First-principles data

## (110) NiTaTi2 surface in P4/mmm, No. 123, 6.3 Å slab
r²SCAN results
mean distance to the nearest neighbour: 2.579 Å
distance between the film's outermost nuclei: 4.211 Å
shortest distance between two atoms: 2.422 Å

## (001) In2AuPd8 surface in Immm, No. 71, 12.0 Å slab
r²SCAN results
mean distance to the nearest neighbour: 2.699 Å
distance between the film's outermost nuclei: 10.70 Å
shortest distance between two atoms: 2.652 Å

## CaMgPd in Pnma, (100) surface, 14.5 Å film
r²SCAN results
mean distance to the nearest neighbour: 2.806 Å
distance between the film's outermost nuclei: 13.84 Å
shortest distance between two atoms: 2.553 Å

## (100) ordered In0.6Ga0.4P surface in Imm2, No. 44, 8.0 Å slab
HSE results
mean distance to the nearest neighbour: 2.407 Å
distance between the film's outermost nuclei: 6.546 Å
shortest distance between two atoms: 2.327 Å

## (110) NiIr3 surface in P4/mmm, No. 123, 5.7 Å slab
r²SCAN results
mean distance to the nearest neighbour: 2.543 Å
distance between the film's outermost nuclei: 3.674 Å
shortest distance between two atoms: 2.494 Å

## (010) HgPb2O2Cl2 surface in C2/m, No. 12, 7.8 Å slab
r²SCAN results
mean distance to the nearest neighbour: 2.360 Å
distance between the film's outermost nuclei: 5.818 Å
shortest distance between two atoms: 2.017 Å

## (101) Co2IrTi3 surface in P4/mmm, No. 123, 8.4 Å slab
GGA-PBEsol results
mean distance to the nearest neighbour: 2.473 Å
distance between the film's outermost nuclei: 7.366 Å
shortest distance between two atoms: 2.347 Å

## Tc2P3 in C2/m, (100) surface, 5.1 Å film
r²SCAN results
mean distance to the nearest neighbour: 2.345 Å
distance between the film's outermost nuclei: 3.561 Å
shortest distance between two atoms: 2.290 Å

## (010) Hg3S2Se surface in Cmc2_1, No. 36, 10.9 Å slab
r²SCAN results
mean distance to the nearest neighbour: 2.529 Å
distance between the film's outermost nuclei: 9.072 Å
shortest distance between two atoms: 2.431 Å

## (0001) Pb3Ba surface in R-3m, No. 166, 14.3 Å slab
r²SCAN results
mean distance to the nearest neighbour: 3.370 Å
distance between the film's outermost nuclei: 11.24 Å
shortest distance between two atoms: 3.173 Å

## (100) Mn2LaSiN surface in Cmcm, No. 63, 7.6 Å slab
GGA-PBEsol results
remark: not the ground state
mean distance to the nearest neighbour: 2.058 Å
distance between the film's outermost nuclei: 5.668 Å
shortest distance between two atoms: 1.772 Å

## (100) AlZn2BaGe surface in I4mm, No. 107, 6.7 Å slab
r²SCAN results
mean distance to the nearest neighbour: 2.762 Å
distance between the film's outermost nuclei: 4.696 Å
shortest distance between two atoms: 2.526 Å

## (110) NbTaTi3 surface in C2/m, No. 12, 6.4 Å slab
r²SCAN results
mean distance to the nearest neighbour: 2.687 Å
distance between the film's outermost nuclei: 5.598 Å
shortest distance between two atoms: 2.634 Å

## (100) IrSbAs surface in P2_1/c, No. 14, 11.6 Å slab
r²SCAN results
mean distance to the nearest neighbour: 2.481 Å
distance between the film's outermost nuclei: 9.760 Å
shortest distance between two atoms: 2.369 Å

## Ga2InTeSe2 in Cm, No. 8, two-dimensional crystal, 2-layer-thick film
r²SCAN+D3(BJ) results
mean distance to the nearest neighbour: 2.531 Å
height between the outermost atoms: 13.74 Å
mean spacing of the layers: 8.418 Å

## (101) YMg5 surface in P4/mmm, No. 123, 6.7 Å slab
r²SCAN results
mean distance to the nearest neighbour: 3.125 Å
distance between the film's outermost nuclei: 5.253 Å
shortest distance between two atoms: 3.044 Å

## CuPd2Hf, slab cut parallel to the (100) plane, ~8 Å thick ({110} of the parent tetragonal lattice), outermost Cu replaced by Ni
GGA-PBEsol results
mean distance to the nearest neighbour: 2.670 Å
height between the outermost atoms: 5.855 Å
distance from a replaced site to the nearest atom of the rest of the film: 2.605 Å

## (100) Cu3Ag2 surface in P4/nmm, No. 129, 11.5 Å slab
r²SCAN results
mean distance to the nearest neighbour: 2.555 Å
distance between the film's outermost nuclei: 10.18 Å
shortest distance between two atoms: 2.394 Å

## Pb5SnS6 in C2/m, (010) surface, 12.5 Å film
r²SCAN results
mean distance to the nearest neighbour: 2.718 Å
distance between the film's outermost nuclei: 10.86 Å
shortest distance between two atoms: 2.622 Å

## (11-20) Co5Fe3 surface in P3m1, No. 156, 6.1 Å slab
GGA-PBEsol results
mean distance to the nearest neighbour: 2.365 Å
distance between the film's outermost nuclei: 5.230 Å
shortest distance between two atoms: 2.337 Å

## AgBiF4 in P4/mmm, (101) surface, 13.0 Å film
HSE results
mean distance to the nearest neighbour: 2.347 Å
distance between the film's outermost nuclei: 11.56 Å
shortest distance between two atoms: 2.205 Å

## (010) HgBa2O2Br2 surface in C2/m, No. 12, 10.6 Å slab
HSE results
mean distance to the nearest neighbour: 2.516 Å
distance between the film's outermost nuclei: 8.622 Å
shortest distance between two atoms: 1.962 Å

## Ni6Nb2Ta5, slab cut parallel to the (10-11) plane, thickness t ≈ 8 Å (ordered-cell indices), Mo substitution at the outermost Nb sites
GGA-PBEsol results
mean distance to the nearest neighbour: 2.493 Å
height between the outermost atoms: 7.560 Å
distance from a replaced site to the nearest atom of the rest of the film: 2.627 Å

## (110) zinc blende BP surface in F-43m, No. 216, 4.8 Å slab
r²SCAN results
mean distance to the nearest neighbour: 1.922 Å
distance between the film's outermost nuclei: 3.522 Å
shortest distance between two atoms: 1.913 Å